{"compound": "H-capped silicon (100)-(2×1) surface, one H on each atom of the dimers", "system": "reaction MoOF4 → MoOF3* + F* (opening one of the surface's Si-Si bonds), A = 1.18 nm² per cell", "method": "optB88-vdW//r2SCAN+rVV10", "remark": "not checked against measurements", "reaction energy (from the separated reactants to the adsorbed products) [eV]": -0.53}
{"compound": "aqueous-phase ligand substitution step [Zn(H2O)6]²⁺ + C6H5N3 ⇄ [Zn(C6H5N3)(H2O)5]²⁺ + H2O", "system": "ligand, in any protonation state: benzotriazole", "method": "ωB97M-V/C-PCM//B3LYP-D4 with no outer waters", "remark": "the same calculation in ωB97M-V/SMD missed its lab check", "log10 of the binding constant at 25 °C": -0.5}
{"compound": "amorphous phase of In-Ga-Zn-O with 1:3:2 cation stoichiometry", "system": "O atom (bonded to 2 Ga and 1 Zn; 2.70 Å from the defect) at an O vacancy holding two H (charge +2; as one H on metal and a hydroxyl; the missing O was bonded to 1 In, 1 Ga and 2 Zn; nearest metals Ga at 1.7 Å, Zn at 2.1 Å, Zn at 2.3 Å, In at 2.8 Å and Ga at 3.5 Å)", "method": "r2SCAN", "remark": "not checked against measurements; a learned potential made the glass; without the cell's charged background, about 0.2 eV higher per unit of positive charge; with the core hole its sign may differ", "initial-state O 1s binding-energy shift (relative to its element's mean in the defect-free film) [eV]": 0.32, "initial-state O 1s binding-energy shift (relative to the same atom without the defect) [eV]": 0.08}
{"compound": "Ga2O3 in the amorphous state", "system": "O atom (neighbours Ga at 1.81 Å (which has 4 O), Ga at 1.81 Å (4 O); 2.89 Å from the defect) at an O vacancy (charge 0; the missing O was bonded to 3 Ga; nearest metals Ga at 1.4 Å, Ga at 1.5 Å, Ga at 2.3 Å, Ga at 3.2 Å and Ga at 3.6 Å)", "method": "LAK on r2SCAN geometries", "remark": "such values missed their lab check; a learned potential made the glass", "quadrupole coupling C_Q of ¹⁷O [MHz]": 4.86, "field-gradient asymmetry η": 0.78}
{"compound": "He–Pb pair (neutral atoms, isolated)", "system": "most stable electronic state found within the spin-unrestricted approach", "method": "scalar-relativistic r2SCAN", "expectation value of S² (1.4 Å apart)": 2.01, "expectation value of S² (1.5 Å apart)": 2.01, "expectation value of S² (1.6 Å apart)": 2.01, "expectation value of S² (1.8 Å apart)": 2.01, "expectation value of S² (2 Å apart)": 2.01, "expectation value of S² (2.2 Å apart)": 2.01}
{"compound": "bare alpha-Al2O3 (0001)", "system": "F atom (in C2F3O2; bonded to C; one of 2 alike) of reacted CF3COOH (split into C2F3O2 (on Al) and H (on O)), surface concentration Γ = 0.73 nm⁻²", "method": "PBEsol ΔSCF on r2SCAN+rVV10 geometries", "remark": "its lab check passed, but had no case like this; other products may be lower", "core-level F 1s binding energy (from the vacuum level of the adsorbate-free surface, calibrated to one measured line) [eV]": 693.93}
{"compound": "reactant complex of the gas-phase reaction Ru(chd)(CO)2 + Si(NH2)4 → RuH(NHSi(NH2)3)(chd)(CO)2", "system": "singlet; second reactant: a molecular model of an amino group; surface modeled: silicon nitride; chd: 1,3-cyclohexadiene", "method": "ωB97X-D3(BJ)", "entropy at 298 K and 1 bar relative to the separated reactants [J/(mol K)]": -183.9, "total Hirshfeld charge on the first reactant's atoms [e]": -0.16}
{"compound": "α-cristobalite SiO2(101) surface with a single-silanol density of 4.9 nm⁻²", "system": "reaction O-Sn(NMe2)3* + NH3 → O-Sn(NH2)(NMe2)2* + HNMe2 (co-reactant's ligand exchange; following O-H* + Sn(NMe2)4 → O-Sn(NMe2)3* + HNMe2; the grafted Sn is bonded to one O of the surface), A = 1.63 nm² per surface cell", "method": "transition-state theory on RPBE//r2SCAN+rVV10", "remark": "r2SCAN+rVV10 missed its lab check on barriers; the products lie above the transition state", "log10 of the rate constant of crossing the barrier in s⁻¹ (from the adsorbed state, 300 °C)": 5.1, "log10 of the rate constant of crossing the barrier in s⁻¹ (from the adsorbed state, 400 °C)": 6.1}
{"compound": "Mo(N(CH3)2)2N adsorbed on Mo/N-terminated β-Mo2N(001)", "method": "rev-vdW-DF2", "shortest bond from adsorbate Mo to surface Mo [Å]": 2.72, "shortest bond from adsorbate N to surface Mo [Å]": 2.04, "longest Mo-N bond length within the adsorbate [Å]": 2.13, "longest C-N bond length within the adsorbate [Å]": 1.48}
{"compound": "TiN (titanium nitride)", "space_group": "#225", "system": "V_Ti–H complex, H coordinated by 1 N", "method": "r2SCAN", "remark": "not checked against measurements", "binding energy of interstitial H to the vacancy (positive if they attract, without zero-point energy) [eV]": 1.84, "binding energy of interstitial H to the vacancy (positive if they attract, with zero-point energy) [eV]": 1.80}
{"compound": "SiH2 on the bare rhodium (111) surface", "system": "coverage 1.01 per nm², reacted: split into SiH (on Rh) and H (on Rh), 1 Si-H bond opened", "method": "RPBE", "remark": "the same calculation in r2SCAN+rVV10 missed its lab check; other products may be lower", "reactive adsorption energy from the gas (negative if exothermic) [eV]": -4.33}
{"compound": "the reaction SiI3CH3* → CH3* + SiI3* on Si-terminated tetragonal WSi2(112)", "method": "optB88-vdW//rev-vdW-DF2", "remark": "the same calculation in rev-vdW-DF2 missed its lab check; only an estimate, as no saddle converged", "activation barrier from the adsorbed reactant [eV]": 1.34, "energy of the transition state relative to the gas-phase reactant [eV]": 0.46}
{"compound": "isolated slab with 6 metal-atom layers built from bulk ferroelectric Pca21 Hf0.5Zr0.5O2 in the (001) orientation", "system": "polarization along c, alternating Hf and Zr planes, 1×2 supercell, 1 O²⁻ moved from the negative to the positive surface per 53 Å² cell", "method": "one-shot HSE06 on r2SCAN+rVV10 orbitals and geometries", "remark": "not checked against measurements; it may have no barrier to the lower form; only metastable", "surface energy (mean of both faces) [J/m2]": 1.79, "energy relative to the bulk monoclinic (P21/c) phase [meV per cation]": 558.2}
{"compound": "process InF(NH2)(g) + e⁻ → In(NH2)(g) + F⁺(g) + 2e⁻", "method": "ωB97M-V//ωB97X-D3(BJ)", "remark": "not checked against measurements", "thermochemical threshold energy at 0 K [eV]": 20.55}
{"compound": "amorphous phase of In-Ga-Zn-O with 3:1:2 cation stoichiometry", "system": "Ga atom (bonded to 4 O; 3.29 Å from the defect) at interstitial H (charge -1; as a hydroxyl; nearest metals Ga at 2.5 Å, In at 2.8 Å, Zn at 2.8 Å, Zn at 3.2 Å and Ga at 3.3 Å)", "method": "r2SCAN", "remark": "not checked against measurements; a learned potential made the glass; it may ionize in a larger cell; metals trap two of the electrons, and in HSE06 such forms are almost never as stable as charge +1; without the cell's charged background, about 0.2 eV higher per unit of positive charge; with the core hole its sign may differ", "initial-state Ga 1s binding-energy shift (relative to its element's mean in the defect-free film) [eV]": -0.02, "initial-state Ga 1s binding-energy shift (relative to the same atom without the defect) [eV]": 0.04}
{"compound": "Sc3Cu4Si4", "space_group": "Immm", "system": "r2SCAN structure, axes a < b < c", "method": "r2SCAN", "ballistic conductance per area (across the (111) plane) [×10¹⁵ S/m²]": 0.307}